Within MACE-MPA-0 (machine-learned potential), Ta5N6 in P63/mcm (+4.5% biaxial strain in the (10-10) plane) is found to have a ΔE vs. the undeformed cell of 75.64 meV/atom and a mean biaxial stress (tension positive) of 22.87 GPa.